Cu3Al4 [C2/m], (100) surface, 13.0 Å film by r²SCAN → E_surf 1.10 J/m²